Simulation summary

With r2SCAN, we obtain for a suspended (10-10)-oriented film, 3.08 nm in thickness, of hexagonal MoP (molybdenum phosphide) (P-6m2, hexagonal) (22 atomic layers, unlike faces with the top one P-terminated, 300 K, current along [0001]) (remark: not checked against measurements) a width-normalized ballistic conductance at ΔE_F = -0.2 eV of 25.2 G₀/nm, a width-normalized ballistic conductance at ΔE_F = -0.1 eV of 23.5 G₀/nm, a width-normalized ballistic conductance at ΔE_F = +0.1 eV of 22.4 G₀/nm and a width-normalized ballistic conductance at ΔE_F = +0.2 eV of 21.6 G₀/nm.
Calculations on a free-standing 1.84 nm thick (110) film of CuAl2 (I4/mcm) (17 atomic layers, both faces Al-terminated and cut 1.35 Å above the next Al layer, with 4.9 N atoms/nm² adsorbed in an ordered layer on the top face, 300 K, current along [001]) with RPBE on rescaled r2SCAN geometries (remark: not checked against measurements) yield a width-normalized ballistic conductance at ΔE_F = -0.2 eV of 15.0 G₀/nm, a width-normalized ballistic conductance at ΔE_F = -0.1 eV of 15.5 G₀/nm, a width-normalized ballistic conductance at ΔE_F = +0.1 eV of 14.3 G₀/nm and a width-normalized ballistic conductance at ΔE_F = +0.2 eV of 14.2 G₀/nm.
With PBEsol on rescaled r2SCAN geometries, we obtain for a suspended (110)-oriented film, 1.75 nm in thickness, of cubic Rh (rhodium) (Fm-3m, cubic) (13 atomic layers, 300 K, current along [001]) (remark: not checked against measurements; functionals differ widely on its moments) a width-normalized ballistic conductance at ΔE_F = -0.2 eV of 30.9 G₀/nm, a width-normalized ballistic conductance at ΔE_F = -0.1 eV of 32.3 G₀/nm, a width-normalized ballistic conductance at ΔE_F = +0.1 eV of 34.6 G₀/nm and a width-normalized ballistic conductance at ΔE_F = +0.2 eV of 39.5 G₀/nm.
Calculations on a suspended (110)-oriented film, 0.75 nm in thickness, of cubic CoSi₂ (cobalt disilicide) (Fm-3m, cubic) (4 atomic layers, with 5 F atoms/nm² adsorbed in an ordered layer on the top face, 300 K, current along [1-10]) with r2SCAN (remark: not checked against measurements) yield a width-normalized ballistic conductance at ΔE_F = -0.2 eV of 5.52 G₀/nm, a width-normalized ballistic conductance at ΔE_F = -0.1 eV of 5.43 G₀/nm, a width-normalized ballistic conductance at ΔE_F = +0.1 eV of 5.56 G₀/nm and a width-normalized ballistic conductance at ΔE_F = +0.2 eV of 5.42 G₀/nm.
With RPBE on rescaled r2SCAN geometries, we obtain for a suspended (111)-oriented film, 1.45 nm in thickness, of cubic Cu (copper) (Fm-3m, cubic) (7 atomic layers, 300 K, current along [10-1]) (remark: not checked against measurements) a width-normalised Sharvin conductance G_Sh/W of 22.0 G₀/nm, a conductance per unit cross-section in the ballistic limit of 1.15 ×10¹⁵ S/m², a specific ballistic conductance (G/A) divided by its bulk value of 1.03 and a (σ/τ)/(σ/τ)_bulk at equal constant τ of 0.969.
Calculations on a suspended (001)-oriented film, 1.18 nm in thickness, of tetragonal NbAs (niobium arsenide) (I4₁md, tetragonal) (8 atomic layers, unlike faces with the top one Nb-terminated, with 8.3 Cl atoms/nm² adsorbed in an ordered layer on the top face, 300 K, current along the more conductive in-plane <100> axis) with RPBE on rescaled r2SCAN geometries (remark: not checked against measurements) yield a width-normalized ballistic conductance at ΔE_F = -0.2 eV of 8.45 G₀/nm, a width-normalized ballistic conductance at ΔE_F = -0.1 eV of 8.44 G₀/nm, a width-normalized ballistic conductance at ΔE_F = +0.1 eV of 5.52 G₀/nm and a width-normalized ballistic conductance at ΔE_F = +0.2 eV of 3.50 G₀/nm.
With r2SCAN, we obtain for a suspended (100)-oriented film, 2.99 nm in thickness, of cubic Al (aluminum) (Fm-3m, cubic) (15 atomic layers, 300 K, current along [001]) (remark: not checked against measurements) a width-normalised Sharvin conductance G_Sh/W of 51.6 G₀/nm, a conductance per unit cross-section in the ballistic limit of 1.34 ×10¹⁵ S/m², a specific ballistic conductance (G/A) divided by its bulk value of 0.905 and a (σ/τ)/(σ/τ)_bulk at equal constant τ of 0.870.
With PBEsol on rescaled r2SCAN geometries, we obtain for a suspended (112)-oriented film, 1.74 nm in thickness, of tetragonal TaP (tantalum phosphide) (I4₁md, tetragonal) (16 atomic layers, unlike faces with the top one Ta-terminated, 300 K, current along [11-1]) (remark: not checked against measurements; functionals differ widely on its moments) a width-normalized ballistic conductance at ΔE_F = -0.2 eV of 3.45 G₀/nm, a width-normalized ballistic conductance at ΔE_F = -0.1 eV of 4.05 G₀/nm, a width-normalized ballistic conductance at ΔE_F = +0.1 eV of 3.51 G₀/nm and a width-normalized ballistic conductance at ΔE_F = +0.2 eV of 4.41 G₀/nm.
With RPBE on rescaled r2SCAN geometries, we obtain for a suspended (100)-oriented film, 1.29 nm in thickness, of cubic NiAl (nickel monoaluminide) (Pm-3m, cubic) (9 atomic layers, both faces Al-terminated, 300 K, current along [010]) (remark: not checked against measurements) a width-normalised Sharvin conductance G_Sh/W of 16.2 G₀/nm, a conductance per unit cross-section in the ballistic limit of 0.956 ×10¹⁵ S/m², a specific ballistic conductance (G/A) divided by its bulk value of 0.990 and a (σ/τ)/(σ/τ)_bulk at equal constant τ of 0.947.
Calculations on a suspended (111)-oriented film, 0.73 nm in thickness, of cubic W (tungsten) (Im-3m, cubic) (8 atomic layers, 300 K, current along [10-1]) with r2SCAN (remark: not checked against measurements; magnetic here, unlike the bulk, perhaps spuriously; functionals differ widely on its moments) yield a width-normalized ballistic conductance at ΔE_F = -0.2 eV of 5.18 G₀/nm, a width-normalized ballistic conductance at ΔE_F = -0.1 eV of 5.59 G₀/nm, a width-normalized ballistic conductance at ΔE_F = +0.1 eV of 5.89 G₀/nm and a width-normalized ballistic conductance at ΔE_F = +0.2 eV of 6.55 G₀/nm.
With r2SCAN, we obtain for a suspended (100)-oriented film, 0.66 nm in thickness, of cubic CoSi (cobalt monosilicide) (P2₁3, cubic) (12 atomic layers, both faces Co/Si-terminated and cut 0.87 Å above the next Co/Si layer, with 5.2 H atoms/nm² adsorbed in an ordered layer on the top face, 300 K, current along the less conductive in-plane <100> axis) (remark: not checked against measurements; magnetic here, unlike the bulk, perhaps spuriously) a width-normalised Sharvin conductance G_Sh/W of 1.94 G₀/nm, a conductance per unit cross-section in the ballistic limit of 0.229 ×10¹⁵ S/m², a specific ballistic conductance (G/A) divided by its bulk value of 3.48, a (σ/τ)/(σ/τ)_bulk at equal constant τ of 5.82 and a ratio of majority-spin to total ballistic conductance of 68 %.
With r2SCAN, we obtain for a suspended (110)-oriented film, 2.32 nm in thickness, of cubic Ir (iridium) (Fm-3m, cubic) (17 atomic layers, 300 K, current along [1-10]) (remark: not checked against measurements) a width-normalized ballistic conductance at ΔE_F = -0.2 eV of 42.9 G₀/nm, a width-normalized ballistic conductance at ΔE_F = -0.1 eV of 44.7 G₀/nm, a width-normalized ballistic conductance at ΔE_F = +0.1 eV of 47.3 G₀/nm and a width-normalized ballistic conductance at ΔE_F = +0.2 eV of 48.3 G₀/nm.
Calculations on a free-standing 0.45 nm thick (110) film of TiN (Fm-3m) (3 atomic layers, 300 K, current along [001]) with RPBE on rescaled r2SCAN geometries (remark: not checked against measurements) yield a width-normalised Sharvin conductance G_Sh/W of 4.87 G₀/nm, a conductance per unit cross-section in the ballistic limit of 0.832 ×10¹⁵ S/m², a specific ballistic conductance (G/A) divided by its bulk value of 0.758 and a (σ/τ)/(σ/τ)_bulk at equal constant τ of 0.438.
Calculations on a suspended (101)-oriented film, 1.19 nm in thickness, of tetragonal WSi₂ (tungsten disilicide) (I4/mmm, tetragonal) (12 atomic layers, both faces Si-terminated and cut 0.99 Å above the next W layer, 300 K, current along [010]) with PBEsol on rescaled r2SCAN geometries (remark: not checked against measurements) yield a width-normalised Sharvin conductance G_Sh/W of 8.19 G₀/nm, a conductance per unit cross-section in the ballistic limit of 0.535 ×10¹⁵ S/m², a specific ballistic conductance (G/A) divided by its bulk value of 3.94 and a (σ/τ)/(σ/τ)_bulk at equal constant τ of 2.21.
With RPBE on rescaled PBEsol geometries, we obtain for a suspended (111)-oriented film, 1.22 nm in thickness, of cubic CoAl (cobalt aluminide) (Pm-3m, cubic) (15 atomic layers, both faces Al-terminated, 300 K, current along [10-1]) (remark: not checked against measurements) a width-normalized ballistic conductance at ΔE_F = -0.2 eV of 9.63 G₀/nm, a width-normalized ballistic conductance at ΔE_F = -0.1 eV of 10.0 G₀/nm, a width-normalized ballistic conductance at ΔE_F = +0.1 eV of 7.39 G₀/nm and a width-normalized ballistic conductance at ΔE_F = +0.2 eV of 6.90 G₀/nm.
Calculations on a suspended (110)-oriented film, 1.9 nm in thickness, of cubic RuAl (ruthenium aluminide) (Pm-3m, cubic) (9 atomic layers, with 7.9 N atoms/nm² adsorbed in an ordered layer on the top face, 300 K, current along [1-10]) with PBEsol on rescaled r2SCAN geometries (remark: not checked against measurements) yield a width-normalized ballistic conductance at ΔE_F = -0.2 eV of 19.7 G₀/nm, a width-normalized ballistic conductance at ΔE_F = -0.1 eV of 19.3 G₀/nm, a width-normalized ballistic conductance at ΔE_F = +0.1 eV of 15.2 G₀/nm and a width-normalized ballistic conductance at ΔE_F = +0.2 eV of 13.5 G₀/nm.
With PBEsol on rescaled r2SCAN geometries, we obtain for a suspended (100)-oriented film, 0.95 nm in thickness, of cubic Mo (molybdenum) (Im-3m, cubic) (6 atomic layers, 300 K, current along [001]) (remark: not checked against measurements) a width-normalised Sharvin conductance G_Sh/W of 11.9 G₀/nm, a conductance per unit cross-section in the ballistic limit of 0.984 ×10¹⁵ S/m², a specific ballistic conductance (G/A) divided by its bulk value of 0.750 and a (σ/τ)/(σ/τ)_bulk at equal constant τ of 0.409.
Calculations on a suspended (001)-oriented film, 0.75 nm in thickness, of orthorhombic TiSi (titanium monosilicide) (Pnma, orthorhombic) (12 atomic layers, both faces Si/Ti-terminated and cut 1.13 Å above the next Si/Ti layer, 300 K, current along [100]) with PBEsol on rescaled r2SCAN geometries (remark: not checked against measurements) yield a width-normalised Sharvin conductance G_Sh/W of 3.03 G₀/nm, a conductance per unit cross-section in the ballistic limit of 0.315 ×10¹⁵ S/m², a specific ballistic conductance (G/A) divided by its bulk value of 1.24 and a (σ/τ)/(σ/τ)_bulk at equal constant τ of 0.649.
Calculations on a free-standing 1.05 nm thick (100) film of IrAl (Pm-3m) (7 atomic layers, both faces Al-terminated, 300 K, current along [011]) with PBEsol + non-self-consistent spin-orbit coupling on rescaled r2SCAN geometries (remark: not checked against measurements; run without spin, though it may be magnetic) yield a width-normalised Sharvin conductance G_Sh/W of 7.75 G₀/nm, a conductance per unit cross-section in the ballistic limit of 0.573 ×10¹⁵ S/m², a specific ballistic conductance (G/A) divided by its bulk value of 1.87 and a (σ/τ)/(σ/τ)_bulk at equal constant τ of 1.11.
With PBEsol, we obtain for a suspended (0001)-oriented film, 1.78 nm in thickness, of hexagonal Co (cobalt) (P6₃/mmc, hexagonal) (9 atomic layers, 300 K, current along [1-100]) (remark: not checked against measurements) a width-normalized ballistic conductance at ΔE_F = -0.2 eV of 25.9 G₀/nm, a width-normalized ballistic conductance at ΔE_F = -0.1 eV of 25.8 G₀/nm, a width-normalized ballistic conductance at ΔE_F = +0.1 eV of 27.0 G₀/nm and a width-normalized ballistic conductance at ΔE_F = +0.2 eV of 27.8 G₀/nm.
Calculations on a suspended (111)-oriented film, 0.47 nm in thickness, of cubic Al₃Sc (scandium trialuminide) (Pm-3m, cubic) (2 atomic layers, 300 K, current along [1-21]) with PBEsol on rescaled r2SCAN geometries (remark: not checked against measurements) yield a width-normalised Sharvin conductance G_Sh/W of 5.20 G₀/nm, a conductance per unit cross-section in the ballistic limit of 0.857 ×10¹⁵ S/m², a specific ballistic conductance (G/A) divided by its bulk value of 1.51 and a (σ/τ)/(σ/τ)_bulk at equal constant τ of 0.730.
With RPBE on rescaled r2SCAN geometries, we obtain for a suspended (110)-oriented film, 0.46 nm in thickness, of orthorhombic TiSi₂ (titanium disilicide) (Cmcm, orthorhombic) (8 atomic layers, both faces Si-terminated and cut 0.40 Å above the next Si layer, 300 K, current along [1-10]) (remark: not checked against measurements) a width-normalized ballistic conductance at ΔE_F = -0.2 eV of 1.92 G₀/nm, a width-normalized ballistic conductance at ΔE_F = -0.1 eV of 2.97 G₀/nm, a width-normalized ballistic conductance at ΔE_F = +0.1 eV of 3.94 G₀/nm and a width-normalized ballistic conductance at ΔE_F = +0.2 eV of 3.01 G₀/nm.
Calculations on a suspended (110)-oriented film, 0.84 nm in thickness, of cubic RhAl (rhodium aluminide) (Pm-3m, cubic) (4 atomic layers, 300 K, current along [1-10]) with RPBE on rescaled r2SCAN geometries (remark: not checked against measurements) yield a width-normalized ballistic conductance at ΔE_F = -0.2 eV of 4.92 G₀/nm, a width-normalized ballistic conductance at ΔE_F = -0.1 eV of 4.79 G₀/nm, a width-normalized ballistic conductance at ΔE_F = +0.1 eV of 5.08 G₀/nm and a width-normalized ballistic conductance at ΔE_F = +0.2 eV of 6.03 G₀/nm.
Calculations on a suspended (10-10)-oriented film, 2.35 nm in thickness, of hexagonal Ru (ruthenium) (P6₃/mmc, hexagonal) (20 atomic layers, both faces Ru-terminated and cut 0.78 Å above the next layer, 300 K, current along [1-210]) with r2SCAN (remark: not checked against measurements; magnetic here, unlike the bulk, perhaps spuriously; functionals differ widely on its moments) yield a width-normalised Sharvin conductance G_Sh/W of 37.1 G₀/nm, a conductance per unit cross-section in the ballistic limit of 1.22 ×10¹⁵ S/m², a specific ballistic conductance (G/A) divided by its bulk value of 0.840, a (σ/τ)/(σ/τ)_bulk at equal constant τ of 0.694 and a relative contribution of the higher-conductance spin channel to the ballistic conductance of 50 %.